tetragonal ordered Sc0.5Al0.5YN2 (P-42m)
functional: PBEsol
formation energy: -1.46 eV per atom

GeSSe (P-3m1)
functional: PBE+D3(BJ)
formation energy: -0.26 eV per atom

orthorhombic Pd5NiGe3 (Amm2)
functional: PBEsol
formation energy: -0.54 eV per atom

tetragonal Lu2ScAlO6 (I4/m)
functional: SevenNet-0 (machine-learned potential)
formation energy: -3.31 eV per atom

monoclinic AuZn4Al5 (Cm)
functional: PET-OMat-S (machine-learned potential)
formation energy: 0.00 eV per atom

Ba2YNbO6 (Fm-3m)
functional: PBEsol
formation energy: -3.21 eV per atom

CrVS4 (P-6m2)
functional: PBE+D3(BJ)
formation energy: -0.90 eV per atom

tetragonal K2AuFeH6 (P4/mmm)
functional: PET-OMat-S (machine-learned potential)
formation energy: -0.05 eV per atom

NaLi7O4 (R-3m)
functional: MACE-MPA-0 (machine-learned potential)
formation energy: -1.53 eV per atom

cubic perovskite CaZrO3, input structure: Cmmm, No. 65
functional: vdW-DF-cx
remark: doubtful: it includes the strain energy of another functional's geometry
formation energy: -3.37 eV per atom
experimental value: CaZrO3 (Pnma): formation enthalpy -1765.2 kJ/mol, or -3.6591 eV/atom (298 K)

cubic GaAg (Pm-3m)
functional: PBEsol
formation energy: 0.04 eV per atom

orthorhombic ordered AgCl0.5I0.5 (Amm2)
functional: LDA
formation energy: -0.41 eV per atom

orthorhombic TiNbN2 (Pmm2)
functional: vdW-DF-cx
formation energy: -1.69 eV per atom

tetragonal Sr2MnFeO6 (P4/mmm)
functional: r2SCAN+rVV10
remark: doubtful: it includes the strain energy of another functional's geometry
formation energy: -2.51 eV per atom

orthorhombic LaFe4Si2 (Pnnm)
functional: PBE
formation energy: -0.37 eV per atom

tetragonal Ho2Zr7Co2Ge4 (P4/mbm)
functional: PBE
formation energy: -0.59 eV per atom

tetragonal ordered In0.5Al0.5P (P-4m2)
functional: PBEsol
formation energy: -0.37 eV per atom

tetragonal Mo5Si3
functional: SCAN
remark: doubtful: it includes the strain energy of another functional's geometry
formation energy: -0.21 eV per atom
experimental value: formation enthalpy -67 kcal/mol (T1 tetragonal)

cubic CdMg2Sn (F-43m)
functional: LDA
remark: doubtful: it includes the strain energy of another functional's geometry
formation energy: -0.02 eV per atom

rhombohedral InSn (R-3m)
functional: PBE
formation energy: 0.05 eV per atom

triclinic Sc2OSeTe (P1)
functional: PBE
remark: doubtful: it includes the strain energy of another functional's geometry
formation energy: -1.92 eV per atom

BiSbSeTe2 (Cm)
functional: r2SCAN+rVV10
remark: doubtful: it includes the strain energy of another functional's geometry
formation energy: -0.23 eV per atom

tetragonal NaBiZr2O6 (P4mm)
functional: PBE
formation energy: -2.57 eV per atom

tetragonal RuPtNi4Si6 (I-42m)
functional: PBE
remark: doubtful: it includes the strain energy of another functional's geometry
formation energy: -0.24 eV per atom